Simulation summary

Calculations on SrY2Se3 (space group Immm) with r2SCAN+rVV10 yield a permittivity at 633 nm (ε1) of -1.7 and a permittivity at 633 nm (ε2) of 1.4.
Calculations on Ga7Mg (space group Fm-3m) with r2SCAN yield a permittivity at 633 nm (ε1) of -53 and a permittivity at 633 nm (ε2) of 17.
Calculations on HfIr2Cu (space group P4/mmm) with r2SCAN yield a permittivity at 633 nm (ε1) of 9.8 and a permittivity at 633 nm (ε2) of 31.
Calculations on SnTaZr (space group I4/mmm) with r2SCAN yield a permittivity at 633 nm (ε1) of -0.34 and a permittivity at 633 nm (ε2) of 21.
Calculations on Ag4Mg5Pd (space group P4/mmm) with r2SCAN yield a permittivity at 633 nm (ε1) of -13 and a permittivity at 633 nm (ε2) of 11.
With r2SCAN, we obtain for Ti4Rh3 (space group R-3) a permittivity at 633 nm (ε1) of -7.7 and a permittivity at 633 nm (ε2) of 19.
With r2SCAN, we obtain for NiPZn (space group F-43m) a permittivity at 633 nm (ε1) of 6.8 and a permittivity at 633 nm (ε2) of 4.9.
With r2SCAN, we obtain for Zr2IrGe2 (space group C2/m) a permittivity at 633 nm (ε1) of 7.8 and a permittivity at 633 nm (ε2) of 22.
Calculations on Ca2Cu3 (space group Cmce) with r2SCAN yield a permittivity at 633 nm (ε1) of -10 and a permittivity at 633 nm (ε2) of 8.5.
With r2SCAN, we obtain for AlEr (space group Pbcm) a permittivity at 633 nm (ε1) of -3.7 and a permittivity at 633 nm (ε2) of 20.
Calculations on ordered W0.5Mo0.5Ni3 (space group Pmm2) with r2SCAN yield a permittivity at 633 nm (ε1) of 11 and a permittivity at 633 nm (ε2) of 42.
Calculations on Ti4InGeC2 (space group P-6m2) with r2SCAN yield a permittivity at 633 nm (ε1) of 4.1 and a permittivity at 633 nm (ε2) of 19.